formula & symmetry & case & method & remark & result \\
\hline
Pt(111) with its terrace covered by 5.6 Cl per nm² & - & etch step *PtCl + *Cl → PtCl2(g) (the Pt is an adatom, and takes Cl from the terrace), cell area 1.07 nm² & transition-state theory on rev-vdW-DF2//r²SCAN+rVV10 & not checked against measurements; its electronic state is in doubt; the products lie above the transition state; the saddle may be that of another motion & log10 of the rate constant of crossing the barrier in s⁻¹ (25 °C) 11.2; log10 of the rate constant of crossing the barrier in s⁻¹ (250 °C) 11.8; log10 of the rate constant of crossing the barrier in s⁻¹ (600 °C) 12.1 \\
a-InZnO (In:Zn = 5:1) & - & In atom (bonded to 6 O at 2.11 to 2.29 Å), quenched structure 2, no defects & DFT-r2SCAN & such values missed their lab check, which had only other elements; a learned potential made the glass & quadrupole coupling C_Q of ¹¹⁵In -144 MHz; field-gradient asymmetry η 0.79 \\
orthorhombic yttrium trifluoride & - & Sn-on-Y substitution ($\mathrm{Sn_{Y}}$) & DFT-HSE06 & the host's gap may be too narrow; this method missed its lab check & transition level above valence band (+1/-1) 4.93 eV; transition level below conduction band (+1/-1) 5.34 eV \\
low-density a-InGaZnO$_4$ model with ρ = 5.24 g·cm⁻³ & - & O atom (bonded to 3 In and 1 Zn; 3.75 Å from the defect) at interstitial H (charge -1; as a hydroxyl; nearest metals Zn at 2.3 Å, Zn at 2.6 Å, In at 2.9 Å, In at 3.0 Å and In at 3.3 Å) & HSE06 on r²SCAN geometries & such values missed their lab check; a learned potential made the glass; metals trap two of the electrons, and in HSE06 such forms are almost never as stable as charge +1 & quadrupole coupling C_Q of ¹⁷O 2.74 MHz \\
aqueous cleavage of the B-N bond of B(OH)2-NHBH2 (a cluster model of boron nitride) by OH⁻ & - & explicit solvation by 3 further H2O, 1 mol dm⁻³ etchant, by an associative mechanism & PBE0-D3(BJ)/SMD//B3LYP-D4 & this method missed its lab check & Gibbs energy of the reactant complex relative to the separated reactants (25 °C) 4.5 kJ/mol; Gibbs energy of the first transition state relative to the separated reactants (B-O forms and H transfer, 25 °C) 46.9 kJ/mol; Gibbs energy of the intermediate relative to the separated reactants (adduct, 25 °C) -2.3 kJ/mol; Gibbs energy of the second transition state relative to the separated reactants (B-N breaks and H transfer, 25 °C) 73.7 kJ/mol; Gibbs energy of the product complex relative to the separated reactants (25 °C) -33.3 kJ/mol \\
reaction MoOCl(OH)(g) + e⁻ → MoO(OH)⁺(g) + Cl⁻(g) + e⁻ & - & - & ωB97M-V//ωB97X-D3(BJ) & not checked against measurements & thermochemical threshold energy at 0 K 8.62 eV \\
methyl-terminated amorphous SiO$_2$ with residual OH (2.8 Si-CH$_3$ and 1.4 OH per nm²), a model of SiOCH & - & reaction O-H* + Mo(NtBu)2(NMe2)2 → O-Mo(NtBu)(NHtBu)(NMe2)2* (Mo(NtBu)2(NMe2)2 = bis(tert-butylimido)bis(dimethylamido)molybdenum), supercell area of 1.45 nm² & HSE06-D3(BJ)//r²SCAN+rVV10 & r2SCAN+rVV10 missed its lab check on barriers; one patch of a glass that a learned potential made; the slab may have a lower form & activation barrier (from the adsorbed state) 0.44 eV; transition-state energy (relative to the separated reactants) -0.72 eV \\
Σ35 (513)[11-2] symmetric tilt grain boundary in fluorite CoSi2 & - & - & DFT-r2SCAN & may include another fault beside the boundary; a lower structure may exist & radius of the largest interstitial hole, to the nearest nucleus 2.30 Å \\
gaseous Ni(C2H4)(CO)3 & - & name: tricarbonyl(ethylene)nickel & PBE0-D3(BJ)//ωB97X-D3(BJ) & not checked against measurements; the double hybrid and the other functionals disagree & vertical ionization energy 7.82 eV; adiabatic ionization energy 7.44 eV \\
amorphous Si3N4 with 4.3 NH2 and 4.3 NH per nm² & - & reaction [C2H3O2]* + Ru(EtCp)(dmpd) → dmpd* + [C2H3O2]Ru(EtCp) (Ru(EtCp)(dmpd) = (2,4-dimethylpentadienyl)(ethylcyclopentadienyl)ruthenium) at a full inhibitor layer of acetic acid (bound by AcOH + NH2* → C2H3O2* + NH3; 4.3 per nm²), 1.16 nm² cell, gas at 10 Pa & transition-state theory on r²SCAN+rVV10 & not checked against measurements; from a constrained structure, not a true saddle; its edge-sharing tetrahedra may be unusually reactive; one patch of a glass that a learned potential made; the slab has a lower form; with estimated vibrations & log10 of the prefactor of the reaction from the adsorbed state in s⁻¹ (250 °C) 14.3; log10 of the rate constant of the reaction from the adsorbed state in s⁻¹ (250 °C) -39.9 \\
the gas-phase reaction InCpCl2 → InCl2 + Cp & - & - & a collision-limit estimate on ωB97M-V//PBE0-D3(BJ) & not checked against measurements & log10 of an upper bound on the high-pressure rate constant in s⁻¹ (200 °C) -4.1; log10 of an upper bound on the high-pressure rate constant in s⁻¹ (300 °C) 0.0; log10 of an upper bound on the high-pressure rate constant in s⁻¹ (400 °C) 3.0 \\
the reaction CH2CHC* → CHCHC* + H* on Rh(111) & - & - & RPBE//rev-vdW-DF2 & not checked against measurements & reaction energy (each species adsorbed separately) 0.15 eV \\
magnesium- and tantalum-codoped wurtzite AlN, with 8.33% and 4.17% of cation sites occupied, respectively & - & zero stress, one Al$_{42}$Mg$_4$Ta$_2$N$_{48}$ special quasirandom structure (SQS) & DFT (LDA) & - & static permittivity perpendicular to c (at fixed strain) 8.46; static permittivity along c (at fixed strain) 10.26 \\
rutile stannic oxide & - & N interstitial ($\mathrm{N_{i}}$) & DFT-HSE06 & a lower state may be missing; a charge may not be stable; this method missed its lab check on levels & zero phonon line (hole capture at charge +1) 1.62 eV; relaxation energy (hole capture at charge +1) 2.06 eV; mean phonon energy (hole capture at charge +1) 54 meV; classical barrier to nonradiative capture (hole capture at charge +1) 0.02 eV \\
aminated monoclinic HfO$_2$(001) surface with 3.8 NH$_2$ and 3.8 OH groups per nm² (all in bridging sites) & - & inhibitor layer of butanethiol (bound by BuSH + NH2* → C4H9S* + NH3), supercell area of 1.06 nm² & optB88-vdW//r²SCAN+rVV10 & r2SCAN+rVV10 missed its lab check on layers' densities and losses; the slab has a lower form & saturation coverage (until sites run out or further molecules gain over 0.5 eV less than the first) 3.8 molecules per nm² \\
amorphous mixed oxide of indium, gallium and zinc in the atomic proportions 4:2:3 & - & Ga atom (bonded to 5 O; 3.56 Å from the defect) at interstitial H (charge -1; as H on metal; nearest metals Zn at 1.6 Å, Zn at 2.0 Å, Ga at 2.5 Å, In at 3.2 Å and In at 3.2 Å) & DFT-r2SCAN & not checked against measurements; a learned potential made the glass; usually not the lowest form at this charge; without the cell's charged background, about 0.2 eV higher per unit of positive charge; with the core hole its sign may differ & initial-state Ga 1s binding-energy shift (relative to its element's mean in the defect-free film) 0.30 eV; initial-state Ga 1s binding-energy shift (relative to the same atom without the defect) 0.03 eV \\
ZnO:S (wurtzite, 2.08% of anion sites substituted) & - & unstrained single-domain Zn$_{48}$O$_{47}$S supercell & DFT-PBEsol & not checked against measurements & piezoelectric constant e33 1.23 C/m²; piezoelectric constant e31 -0.63 C/m²; piezoelectric constant e15 -0.49 C/m²; piezoelectric constant e31,f of a clamped film -1.25 C/m² \\
surface reaction CH$_3$C(CH$_2$)C(CH$_3$)CHO_ads → CH$_3$C(CH)C(CH$_3$)CHO_ads + H_ads on single-crystal Ru(10$\bar{1}$5) & - & - & r²SCAN+rVV10//rev-vdW-DF2 & the same calculation in rev-vdW-DF2 missed its lab check & activation barrier from the adsorbed reactant 0.91 eV \\
isolated system of one neutral antimony atom and one neutral barium atom & - & lowest state found, impact parameter b = 0, vs. E$_{cm}$ & scalar-relativistic r²SCAN & not checked against measurements & distance of closest approach (at 1000 eV) 0.746 Å; distance of closest approach (at 3000 eV) 0.536 Å \\
P21/c monoclinic ZrO$_2$ with 6.25% Y and 6.25% Sc cation-site substitution and 3.12% compensating O-site vacancies & - & zero stress, one Zr$_{28}$Y$_2$Sc$_2$O$_{62}$ special quasirandom structure (SQS) & DFT-PBEsol & not checked against measurements & shortest edge of the pseudocubic cell 5.165 Å; middle edge of the pseudocubic cell 5.199 Å; longest edge of the pseudocubic cell 5.310 Å \\
polar orthorhombic (Pca21) ZrO2 with Al on 6.25% of the cation sites and compensating vacancies on 1.56% of the O sites & - & (001) film at 0% biaxial strain, one quasi-random Zr30Al2O63 cell, uniform polarization reversal with oxygen crossing the cation planes, through Pbcm & r²SCAN+rVV10 & this method missed its lab check; real films switch at far lower fields & intrinsic coercive field from the path's steepest slope (forward) 16.4 MV/cm; intrinsic coercive field from the path's steepest slope (backward) 12.4 MV/cm \\
Ge(100)-(2×1) surface made up of H–Ge–Ge–OH dimers with all OH groups on one side of the row & - & band of the skeletal bend at Mo bonded to Cl and three O (mixed with the skeletal bend at Ge bonded to three Ge and O; the lower in wavenumber of 2 such; one mode per cell) at the reacting site after the step O-H* + MoO2Cl2 → O-MoO2Cl* + HCl, simulation cell of 1.3 nm² & rev-vdW-DF2 & not checked against measurements; the product may have lower forms & infrared intensity (per cell, field normal to the surface) 0.0 km/mol \\
p(2×2)-O/Ir(111) (0.25 ML, fcc hollow) & - & C atom (bonded to O and Co, and to O of the surface) of intact adsorbed CoCp(CO)2, θ = 0.98 nm⁻² & RPBE ΔSCF on r²SCAN+rVV10 geometries & not checked against measurements; partly dissociated, with a bond stretched by over 18%; at best metastable, as a reacted form is lower; a bond of the surface opens & core-level C 1s binding-energy shift (relative to C bonded to O and Co in gaseous CoCp(CO)2, after adding the adsorbate-free surface's work function) -0.94 eV \\
bare C54-TiSi2(001) & - & reaction [C2H3O2]* + Hf(NMe2)4 → NMe2* + [C2H3O2]Hf(NMe2)3* (Hf(NMe2)4 = tetrakis(dimethylamido)hafnium) at a full inhibitor layer of acetic acid (bound by AcOH → C2H3O2* + H*; 3.2 per nm²), 1.57 nm² cell & rev-vdW-DF2//r²SCAN+rVV10 & not checked against measurements; the slab has a lower form & reaction energy (from the separated reactants to the adsorbed products) -0.15 eV \\
a regular Si-O bond near the interface of SiO2 on Si0.75Ge0.25(001) strained to Si & - & 0.6 Å into the Si0.75Ge0.25 from interface 1, total charge 0, reaction: Si-O + H2 → Si-H + H-O & r²SCAN+rVV10 + transition-state theory with a kT/h prefactor & one path at one site in one model; the reactants have a lower arrangement; not checked against measurements & log10 of the zero-point-corrected forward rate per second (at 125 °C) -16.7; log10 of the zero-point-corrected forward rate per second (at 400 °C) -4.4 \\
gas-phase ion-pair formation e⁻ + SnMe2(OMe)2 → SnMe2(OMe)⁺ + OCH3⁻ + e⁻ & - & - & PBE0-D3(BJ)//ωB97X-D3(BJ) & not checked against measurements & thermochemical threshold energy at 0 K 8.38 eV \\
CuAl & C2/m & randomly placed Al vacancies, 12.0 per 100 lattice sites, or 24% of the Al sites & DFT-PBEsol & the lattice partly rebuilt itself on relaxing; a cell changed shape, which a film might not allow; not fully relaxed & density of states at the Fermi level 0.27 states/(eV atom) \\
gaseous GeH(PMe3) & - & name: hydrido(trimethylphosphine)germanium & ωB97M-V//ωB97X-D3(BJ) & not checked against measurements & adiabatic ionization energy 6.05 eV \\
HCOOH* → HCOO* + H* on Mo(110) precovered with 6.2 O/nm² & - & A = 1.12 nm² & harmonic transition-state theory on RPBE//rev-vdW-DF2 & the barrier may be too high, as the path starts above the reactants' lowest state; any barrier to entering the layer is left out & log10 of the reaction probability per collision from the gas (300 °C, if the layer doesn't block it) -4.3 \\
gaseous InCl2(NiPr2) & - & name: dichloro(diisopropylamido)indium & binary-encounter-Bethe (BEB) theory on Hartree-Fock orbitals with an ωB97M-V threshold & not checked against measurements & total electron-impact ionization cross section at 10 eV 0.306 Å²; total electron-impact ionization cross section at 12 eV 0.672 Å²; total electron-impact ionization cross section at 15 eV 2.90 Å²; total electron-impact ionization cross section at 20 eV 8.85 Å²; total electron-impact ionization cross section at 30 eV 17.5 Å²; total electron-impact ionization cross section at 50 eV 25.1 Å² \\
Mg-doped m-ZrO$_2$ (P21/c), 3.12 cat% Mg, with 1.56% compensating O vacancies & - & on a (111) polar-phase template at 0% epitaxial strain, in its own energetically favored orientation, one Zr$_{31}$MgO$_{63}$ quasirandom configuration & DFT-r2SCAN & not checked against measurements; the monoclinic phase is strongly distorted & mean static permittivity (at fixed strain) 26.9; static permittivity normal to the film (at fixed strain, with its long axis at about 55° to the film's normal, its twofold axis at about 55° to the film's normal and the normal within its acute angle) 23.7; mean optical permittivity 4.78; lowest principal static permittivity (at fixed strain) 17.4; middle principal static permittivity (at fixed strain) 25.2; highest principal static permittivity (at fixed strain) 37.9 \\
anatase TiO2 & I41/amd & Fe on Ti's site, charge -1, spin 5/2, about D2d symmetry, nucleus: Ti with 6 O at 1.87 to 1.99 Å, 3.75 Å from the atom with the most spin, mean of 4 alike & PBEsol on HSE06 geometries & not checked against measurements & quadrupole coupling eQVzz/h of ⁴⁷Ti -12.5 MHz \\